DFT results

At the DD-RSH-CAM level, a Mn_i center in monoclinic boron carbide [Cm] shows a shortest Mn–B bond length, q = +2 of 2.04 Å, a shortest Mn–B bond length, q = +1 of 2.04 Å, a shortest Mn–B bond length, q = 0 of 1.97 Å, a shortest Mn–B bond length, q = -1 of 1.92 Å and a shortest Mn–B bond length, q = -2 of 1.93 Å.